DFT results

* Ti2TaS5Se (P3m1), at 1.5 GPa: HSE06+D3(BJ) computed E$_{g}$ 0.00 eV
* Sn$_{2}$NaAgBr$_{6}$ (R3), on the lattice of AgNaSn2Cl6: DFT (PBEsol) computed E$_{g}$ 2.16 eV
* NbTiS$_{3}$Se (Cm): HSE06 hybrid DFT computed E$_{g}$ 0.00 eV
* BiNiIn (F-43m), on the lattice of InNiSb: PBEsol+DMFT computed E$_{g}$ 0.00 eV
* ordered AlSb$_{0.6}$As$_{0.4}$ (Cm), +2.25% biaxial strain in the (001) plane: HSE06 hybrid DFT computed E$_{g}$ 1.62 eV
* GaAl2Sb3 (Imm2): HSE06 hybrid DFT computed E$_{g}$ 1.41 eV
* TaNbCu3Ru3 (P4mm), on the lattice of TaNbCu3Al3: HSE06 hybrid DFT computed E$_{g}$ 0.00 eV
* Al3PAs2 (P3m1), +2% uniaxial strain along [1-100], other dimensions held: HSE06 hybrid DFT computed E$_{g}$ 2.04 eV
* 3R-tungsten(IV) sulfide (R3m), +2.4% uniaxial strain along [11-20]: HSE06+D3(BJ) computed E$_{g}$ 1.49 eV [expt.: unstrained WS2 (3R, R3m): optical gap 2.07 eV]
* Cr$_{6}$Ta$_{3}$ZrHf$_{2}$ (Cmmm): r2SCAN+rVV10 computed E$_{g}$ 0.00 eV
* CuAl2Se4 (I-42m): HSE06 hybrid DFT computed E$_{g}$ 0.00 eV
* Au$_{2}$Rb$_{5}$CsC$_{8}$N$_{8}$ (P1): r2SCAN meta-GGA computed E$_{g}$ 4.63 eV
* In$_{4}$SiGe$_{3}$O$_{14}$ (R-3m): WC computed E$_{g}$ 1.43 eV
* Na2V2Br5Cl (Amm2): PBEsol+DMFT (remark: not the ground state) computed E$_{g}$ 2.08 eV
* ZrSe$_{2}$I$_{2}$ (C2/m): rVV10 computed E$_{g}$ 0.99 eV
* HfSr$_{2}$O$_{4}$ (Pbam): r2SCAN0+SOC computed E$_{g}$ 6.04 eV